{"formula": "solid Al(C4H11N)(StBu)3 (C4H11N has SMILES CCN(C)C)", "case": "molecular solid, Pbca (No. 61), 8 formula units per unit cell", "xc": "rev-vdW-DF2", "mean Al-S bond length [Å]": 2.258, "mean Al-N bond length [Å]": 2.057, "shortest intermolecular C-H contact [Å]": 2.73, "shortest intermolecular H-H contact [Å]": 2.19, "shortest intermolecular C-C contact [Å]": 3.49}